Calculated properties

Calculations on the reaction Si3H8(g) → SiH(SiH3)2* + H* (dissociative adsorption; SiH(SiH3)2 goes to the Sn atom and H to the Ge atom) at neighbouring atoms of two dimers in one row (bare Ge and bare Sn) on clean Ge(001)-(2×1) (2.56 nm² simulation cell) with r²SCAN+rVV10 yield a d(Si–Sn) at the TS (bond formed) of 3.00 Å, a d(H–Ge) at the TS (bond formed) of 1.75 Å, a R(Si-H) in the transition-state geometry, bond broken of 1.80 Å and a lower bound on the imaginary vibrational wavenumber of the transition state of 144 1/cm.